Simulation summary

harmonic transition-state theory on rev-vdW-DF2 predicts that cyclo[CH<sub>2</sub>CHCHCHCH<sub>2</sub>CHCHCH]* → cyclo[CH<sub>2</sub>CHCHCHCHCHCHCH]* + H* on Si-terminated PtSi(011) (b < a < c) (remark: this method missed its lab check on barriers) has a log10(k<sub>1</sub>/s⁻¹), forward step, T = 200 °C of 5.3, a log10(k<sub>1</sub>/s⁻¹), forward step, T = 300 °C of 6.6, a log10(k<sub>1</sub>/s⁻¹), forward step, T = 400 °C of 7.5 and a log₁₀(k_−1/s⁻¹), reverse step, per site with θ = 1 for each reacting adsorbate, T = 300 °C of 7.0.